DFT results

crystal & space group & system & method & remark & result \\
\hline
TiTa2Nb3 & P4/mmm & - & HSE06 & - & D(E) averaged from about 0.2 eV below to about 0.2 eV above E$_{F}$ 1.403 states/eV per atom \\
CSi$_{3}$ & Cmcm & - & PBEsol & - & D(E) averaged from about 0.2 eV below to about 0.2 eV above E$_{F}$ 0.218 states/eV per atom \\
VRuNiAu & Pmmm & on the lattice of VRuPtAu & r2SCAN & doubtful & D(E) averaged from about 0.2 eV below to about 0.2 eV above E$_{F}$ 0.900 states/eV per atom; mean magnitude of the group velocity on the Fermi surface 2.451 10⁵ m/s; electron spin polarization in an energy window around E$_{F}$ 83.09 %; maximum local spin moment 1.864 Bohr magnetons \\
HfGe & P6$_{3}$/mmc & started as wurtzite & HSE12s & - & D(E) averaged from about 0.2 eV below to about 0.2 eV above E$_{F}$ 0.133 states/eV per atom \\
Ta3PtN & Pm-3m & on the lattice of V3PtN & BEEF-vdW & - & D(E) averaged from about 0.2 eV below to about 0.2 eV above E$_{F}$ 0.596 states/eV per atom \\
Cr$_{3}$N$_{2}$ & R$\bar{3}$m & -2.4% uniaxial strain along [1-100], other dimensions held & r2SCAN+rVV10 & - & D(E) averaged from about 0.2 eV below to about 0.2 eV above E$_{F}$ 0.670 states/eV per atom; energy relative to the unstrained structure 9.773 meV per atom; applied uniaxial stress (σ > 0 for tension) -15.55 GPa \\
TiHfCu$_{2}$Ge$_{4}$ & P4mm & on the lattice of TiTaCu2Ge4 & HSE06 & - & D(E) averaged from about 0.2 eV below to about 0.2 eV above E$_{F}$ 0.353 states/eV per atom \\
Sc$_{2}$CrS$_{4}$ & C2/m & - & r2SCAN & - & D(E) averaged from about 0.2 eV below to about 0.2 eV above E$_{F}$ 0.151 states/eV per atom; electron spin polarization in an energy window around E$_{F}$ 61.60 %; maximum local spin moment 3.497 Bohr magnetons \\